{"formula": "CoNa₆Se₄", "sg": "P6₃mc", "xc": "r2SCAN and HSE06", "remark": "signs depend on the cell's orientation", "e15 component of the piezoelectric stress tensor [C m⁻²]": 0.11, "e31 component of the piezoelectric stress tensor [C m⁻²]": 0.16, "e33 component of the piezoelectric stress tensor [C m⁻²]": -0.46}
{"formula": "NbBiO₄", "sg": "C2/c", "case": "conduction-band electrons", "xc": "HSE06+SOC", "Seebeck coefficient (1e+18 cm⁻³ doping, 300 K) [μV/K]": -661, "Seebeck coefficient (1e+19 cm⁻³ doping, 300 K) [μV/K]": -463, "Seebeck coefficient (1e+20 cm⁻³ doping, 300 K) [μV/K]": -270, "Seebeck coefficient (1e+21 cm⁻³ doping, 300 K) [μV/K]": -107}
{"formula": "BeHg₄Se₅", "sg": "I4̄", "xc": "HSE06+SOC", "ni(300 K) [cm^-3]": 1.3e+14, "ni(600 K) [cm^-3]": 6.2e+16, "ni(900 K) [cm^-3]": 6.6e+17}
{"formula": "Ag2ZnSiSe4", "sg": "I-4", "case": "electrons", "xc": "HSE06+SOC", "peak thermoelectric power factor per relaxation time at 300 K [×10¹⁰ W/(m K² s)]": 1.6, "peak thermoelectric power factor per relaxation time at 600 K [×10¹⁰ W/(m K² s)]": 4.2, "peak thermoelectric power factor per relaxation time at 900 K [×10¹⁰ W/(m K² s)]": 7.5}
{"formula": "CuUPO", "sg": "P4/nmm", "xc": "r2SCAN", "E_hull [meV/atom]": 0.0, "energy of cohesion [eV atom⁻¹]": 5.76, "mass density [g/cm^3]": 9.75, "energy of formation including the spin-orbit interaction [eV atom⁻¹]": -1.869}
{"formula": "Sr₃GeSe₄", "sg": "Pmn2₁", "xc": "r2SCAN and r2SCAN+rVV10", "maximum polar LO phonon wavenumber [cm-1]": 217}
{"formula": "Hg₂NaO₂I", "sg": "P6₂22", "xc": "r2SCAN", "root-mean-square displacement of Na along one axis at 298 K [Å]": 0.158, "root-mean-square displacement of Hg along one axis at 298 K [Å]": 0.128, "root-mean-square displacement of O along one axis at 298 K [Å]": 0.134, "root-mean-square displacement of I along one axis at 298 K [Å]": 0.145}
{"formula": "In2GaVO6", "sg": "R3", "xc": "r2SCAN+U", "F_vib(50 K) [meV/atom]": 64, "F_vib(100 K) [meV/atom]": 63, "F_vib(200 K) [meV/atom]": 55, "F_vib(298 K) [meV/atom]": 39, "F_vib(600 K) [meV/atom]": -46, "F_vib(1000 K) [meV/atom]": -214}